| Compound | Symmetry | Functional | Ground-state direct-exciton binding energy [eV] | E_X (lowest bright state) [eV] | Refractive index at λ = 589 nm from the Bethe–Salpeter equation |
|---|---|---|---|---|---|
| KNCO | R3m | G0W0+BSE | 2.470 | 5.694 | 1.454 |